Calculated properties

Q: What does r2SCAN give for the 197Au nuclear gamma resonance (NGR) spectrum of NaAuSn (Pnma, #62)?
A: The quadrupole splitting ΔEQ of Au is 1.97 mm/s, the Vzz(Au) is 18.5 ×10²¹ V/m² and the EFG asymmetry parameter η at the Au site is 0.19.